reaction Mo(Cp)* → Mo(cyclo[CCHCHCHCH])* + H* on Si-terminated Mo3Si(110)
functional: r²SCAN+rVV10//rev-vdW-DF2
remark: the same calculation in rev-vdW-DF2 missed its lab check
activation energy from the adsorbed reactant: 1.70 eV

H-Si(110) surface with each top Si atom singly terminated, etch step (*Si)SiF3 + HF(g) + HF(g) → *SiH + HF(g) + SiF4(g) (HF breaking the last Si-Si back bond, with a second HF as the proton's relay; once the site has reacted with 2 HF), 1.25 nm² slab model
functional: r²SCAN+rVV10
remark: not checked against measurements
total adsorption energy of the two co-adsorbed reactants (negative for exothermic adsorption): -0.66 eV

orthorhombic Pd1 Si1 (Pnma), migration of a lattice Si atom into a neighboring V_Si site, jump distance 2.76 Å, fractional displacement (-0.35, -0.5, -0.14)
functional: PBEsol
remark: not checked against measurements
forward hop barrier: 0.94 eV

bare Cu(111), surface Cu atom (bonded to 9 Cu, and to C of the adsorbate; level with the adsorbate-free surface's top heavy atom) beside intact adsorbed HCHO, coverage 1.14 per nm²
functional: r²SCAN+rVV10
minimum Cu–Cu bond length: 2.45 Å
max. Cu-Cu bond distance: 2.65 Å
Cu–C bond length to the adsorbate: 2.04 Å

hexagonal Cd1 S1 (P63mc), slip by 1/3[-1-123] on the (11-22) plane, cut between adjacent atomic planes with a spacing of 1.34 Å
functional: PBEsol on r²SCAN geometries
remark: not checked against measurements
unstable stacking fault energy γ_usf with relaxation only normal to the slip plane: 959 mJ/m²

amorphous-phase Ga2O3, Ga atom (neighbours O at 1.87, 1.91 and 1.92 Å; H at 2.16 Å; nearest metal Ga at 2.81 Å; 1.84 Å from the defect) with the most spin in its sphere at an O vacancy holding one H (charge 0; as H on metal; the missing O was bonded to 3 Ga; nearest metals Ga at 1.8 Å, Ga at 1.9 Å, Ga at 2.1 Å, Ga at 3.1 Å and Ga at 3.3 Å)
functional: r2SCAN
remark: not checked against measurements; a learned potential made the glass; this method's Ga and In couplings were 30 to 70% too small in two measured radicals; the isotropic part lacks core polarization; this form is never the stable one in HSE06
A_iso(⁶⁹Ga): 2356 MHz
⁶⁹Ga principal HFCC (smallest in magnitude): 2302 MHz
⁶⁹Ga hyperfine principal value (intermediate in magnitude): 2305 MHz
principal ⁶⁹Ga hyperfine coupling constant of largest magnitude: 2461 MHz

4H-SiC(0001), with one OH on each top Si atom, reaction O-H* + MoF6 → O-MoF5* + HF, 0.98 nm² cell
functional: optB88-vdW//r²SCAN+rVV10
remark: r2SCAN+rVV10 missed its lab check on barriers; a higher saddle may lie on the way; an electron probably moves on adsorption; on the hexagonally stacked one of this polytype's two terraces
activation barrier from the adsorbed state: 0.33 eV

gas-phase dissociative ionization e⁻ + Ir(acac) → Ir + acac⁺ (rearranged) + 2 e⁻, acac: acetylacetonato
functional: r²SCAN-D4//ωB97X-D3(BJ)
remark: not checked against measurements; includes a large, rough spin-orbit shift
reaction threshold energy from thermochemistry at 0 K: 11.86 eV

amorphous In-Ga-Zn oxide (In:Ga:Zn = 2:2:1), In atom (neighbours O at 2.01, 2.07, 2.12, 2.19 and 2.32 Å; nearest metal In at 3.19 Å), defect-free, quenched sample 7
functional: r²SCAN ΔSCF
remark: not checked against measurements; a learned potential made the glass
In 3d BE shift vs. mean In BE of the defect-free film: 0.19 eV

amorphous Si40O40N18C10H14 cell representing SiOCN with 11 at.% H, one NH3 molecule, diffusion bottleneck of a single cell, in an Si7N2O5 ring, centered 1.31 Å from the closest atom of the guest-free glass, closest contact d(H–O) = 1.53 Å
functional: r²SCAN+rVV10
remark: not checked against measurements; the glass is a bond-switching model
overall permeation barrier along the optimal minimum-energy path (MEP) through the glass, referenced to the isolated gas species: 0.99 eV
migration energy Em (deepest site to the peak of the lowest-barrier path across the glass): 1.79 eV
ZPE correction to the activation energy of permeation: 0.18 eV

Al(pentane-2,4-dionato)(CH3)2 adsorbate on IrAl(110) with mixed Al/Ir termination, acac: acetylacetonate
functional: rev-vdW-DF2
remark: this method missed its lab check; a bond is so stretched that an adsorbate may be little more than its pieces
Ead (negative = bound): -1.91 eV
E_f (vs. Al(s), CH4(g), H2O(g), H2(g)): 2.76 eV

gas-phase reaction AlCp → Al + Cp
functional: a collision-limit estimate on ωB97M-V//PBE0-D3(BJ) with Lindemann falloff
remark: not checked against measurements
log10(k_max / s⁻¹) at 300 °C in 100 Pa N2, with k_max an upper bound on the rate constant: -18.6

the gas-phase dissociative electron attachment e⁻ + Rh(CO)(PMe3) → Rh(CO)⁻ + PMe3
functional: B2GP-PLYP-D3(BJ)//ωB97X-D3(BJ)
remark: not checked against measurements
reaction threshold energy from thermochemistry at 0 K: 0.40 eV

gas-phase dissociation PhNMe2⁺ → C8H10N (SMILES [CH2]N(C)c1ccccc1) + H⁺, parent molecule: N,N-dimethylaniline
functional: ωB97M-V//ωB97X-D3(BJ)
remark: not checked against measurements
dissociation energy (T = 0 K): 10.14 eV

Ge, (Sn(Ge)–V(Ge)) defect complex, experimental lattice constants, q = -2
functional: r2SCAN
mean Bader charge on 6 Ge atoms at 2.8 Å from the defect centre: -0.08 e
mean Bader charge on 4 Ge atoms at 4.2 Å from the defect centre: -0.03 e
mean Bader charge on 6 Ge atoms at 4.9 Å from the defect centre: 0.00 e

α-quartz SiO2(0001) with a geminal silanol density of 9.7 nm⁻², etch step (*O)2Si(OH)2 + H2O(g) → (*O)Si(OH)3 + *OH (H2O breaking the Si-O back bond, with a neighbouring group of the surface as the proton's relay), 1.44 nm² slab model
functional: HSE06-D3(BJ)//r²SCAN+rVV10 with a CCSD(T) cluster correction
remark: not checked against measurements
ΔE_ads prior to reaction (< 0 when bound): -0.47 eV
E(product) − E(separated reactants): 0.97 eV

Al1 As1, (V(Al)–V(As)) defect complex, global-minimum configuration found for each charge state
functional: r2SCAN
remark: not checked against measurements
relaxation volume of the defect with charge 0: 0.2 Å3
formation energy sensitivity to equibiaxial tensile strain in the (001) plane for the defect with charge 0, ∂E_form/∂ε: -1 meV/%
dE_f/dε for uniaxial stress ∥ [110] (ε > 0 in tension, q = 0, min. over orientations): -17 meV/%
strain derivative of the defect formation energy for uniaxial stress along [110] (tensile strain positive), charge state 0, maximum over defect orientations: 16 meV/%

Al(CH3)2Cl2* + RuCl3* → Ru(CH3)Cl3* + Al(CH3)Cl2* step on the (100) surface of RuAl with Al termination
functional: rev-vdW-DF2
remark: this method puts whole depositions too far uphill; a bond is so stretched that an adsorbate may be little more than its pieces
ΔE_rxn (species adsorbed separately): -0.42 eV

amorphous-phase InGaZnO4, O atom (bonded to 1 In and 2 Ga; 3.23 Å from the defect) at an O vacancy holding one H (charge +1; as H on metal; the missing O was bonded to 2 In and 1 Zn; nearest metals In at 2.0 Å, In at 2.2 Å, Zn at 2.6 Å, Ga at 3.4 Å and Ga at 3.6 Å)
functional: r2SCAN
remark: such values missed their lab check; a learned potential made the glass; includes a lasting rearrangement of the glass
electric quadrupole coupling constant C_Q of the O-17 nucleus: 5.39 MHz
quadrupolar asymmetry: 0.12

clean TiN(100), butanal adsorbed, slab cell with a surface area of 1.16 nm²
functional: optB88-vdW//r²SCAN+rVV10
remark: not checked against measurements
energy change on adsorption of the intact molecule (negative if bound): -1.39 eV

oxygen vacancy (V_O) in amorphous indium gallium zinc oxide with In:Ga:Zn = 4:1:1, O site with 3 In + 1 Ga neighbours, averaged over 5 sites, EF = CBM, ½O2 reference
functional: HSE06
remark: a learned potential made the glass; not checked against measurements
defect formation energy, q = +2: 2.80 eV

originally bare m-HfO2(-111) slab with 10.7 S atoms/nm² substituted on O sites, A = 1.31 nm² per surface cell
functional: HSE06//r²SCAN+rVV10
remark: a rebuilt layer, which a real surface needn't reach
shift of the vacuum level from the unmodified surface, relative to the potential deep in the slab: 1.20 eV

clean Ru(0001) surface, reaction RuO4 → RuO3* + O* at a full inhibitor layer of isopropanol (bound by iPrOH → C3H7O* + ½ H2; 3.8 per nm²), supercell area 1.57 nm², p_gas = 10 Pa
functional: transition-state theory on r²SCAN+rVV10
remark: not checked against measurements; an upper limit; the inhibitors move aside, over an unknown barrier; with estimated vibrations
log10(r_net / s⁻¹) per site at 150 °C, competing reactions neglected: 4.3
log10(r_net / s⁻¹) per site at 250 °C, competing reactions neglected: 4.3
log10(r_net / s⁻¹) per site at 350 °C, competing reactions neglected: 4.2

zinc-blende GeSi (F-43m), Fe(Ge), ordered model, q = -1, S = 1/2, without phonon-carrier scattering, n_def = 1×10²⁰ cm⁻³, T = 300 K, within the RTA
functional: HSE06 (partly with r²SCAN force constants) + T-matrix and Boltzmann transport
remark: the same calculation in r2SCAN missed its lab check on dopants that give free carriers; leaves out scattering by the defect's spin or reorientation; rough, as its electronic state depends on the k-points; the real, disordered material conducts heat much less well
phonon frequency at 50% thermal conductivity accumulation: 3.1 THz
MFP at the 50% point of the phonon thermal conductivity accumulation function: 59 nm